crystal  symmetry  method  result
Zr3Si2  P4/mbm  DFT-PBE  calculated band gap 0.00 eV
NaLuAg8Sb4  C2/m  DFT-PBE  density of states within about 0.4 eV of the Fermi level 0.193 states/eV per atom